Simulation summary

compound & space group & case & functional & remark & result \\
\hline
ZrNbRe2 & P4/mmm & - & TPSS & - & density of states within about 0.2 eV of the Fermi level 0.598 states/eV per atom; mean Fermi velocity 5.391 10⁵ m/s \\
HfSe & P6_3/mmc & - & HISS & - & density of states within about 0.2 eV of the Fermi level 0.251 states/eV per atom; mean Fermi velocity 5.181 10⁵ m/s \\
Sn4PbGeSi2 & Cm & +3% biaxial strain in the (001) plane & HSEsol & - & density of states within about 0.2 eV of the Fermi level 0.044 states/eV per atom; energy relative to the unstrained cell 14.85 meV/atom; mean in-plane stress, positive in tension 2.692 GPa \\
AgTaNbMo3 & Cmm2 & - & HSE06 & - & density of states within about 0.2 eV of the Fermi level 0.623 states/eV per atom \\
InGaAs2 & Pmm2 & - & r²SCAN & - & density of states within about 0.2 eV of the Fermi level 0.358 states/eV per atom \\
MgPd5As & P4/mmm & - & LDA & - & density of states within about 0.2 eV of the Fermi level 0.395 states/eV per atom \\
AuSn & P6/mmm & - & HSE03 & doubtful: it relaxed to a cell whose proportions differ from the given one's by over 8% & density of states within about 0.2 eV of the Fermi level 0.365 states/eV per atom \\
AgCu2Br4 & I-4 & - & OFR2 & - & density of states within about 0.2 eV of the Fermi level 0.965 states/eV per atom \\
HfTiMnNi & P4mm & - & HSE06 & - & density of states within about 0.2 eV of the Fermi level 0.453 states/eV per atom; mean Fermi velocity 4.299 10⁵ m/s \\
HfTaAl2 & Cmmm & - & SCAN & - & density of states within about 0.2 eV of the Fermi level 0.514 states/eV per atom; mean Fermi velocity 5.396 10⁵ m/s \\
CaPdAgGa & R3m & on the lattice of CaPdCuGa & r²SCAN+SOC & - & density of states within about 0.2 eV of the Fermi level 0.455 states/eV per atom; mean Fermi velocity 7.405 10⁵ m/s \\
Ag3CuAu2Sn2 & Amm2 & - & MS-PBEl & - & density of states within about 0.2 eV of the Fermi level 0.268 states/eV per atom \\
HfMoP & P-62m & - & revTPSS & - & density of states within about 0.2 eV of the Fermi level 0.386 states/eV per atom \\
Ca4Ni & Pm-3m & - & PBEsol & - & density of states within about 0.2 eV of the Fermi level 0.692 states/eV per atom; shear modulus (Hill average) 15.69 GPa; Young's modulus (Hill average) 39.27 GPa; elastic constant C11 50.59 GPa; elastic constant C12 14.26 GPa; elastic constant C44 14.22 GPa \\
rutile niobium(IV) oxide & - & - & PBEsol+U+SOC & - & density of states within about 0.2 eV of the Fermi level 0.495 states/eV per atom \\
YScAu & I4mm & - & LAK & - & density of states within about 0.2 eV of the Fermi level 1.330 states/eV per atom; mean Fermi velocity 2.523 10⁵ m/s \\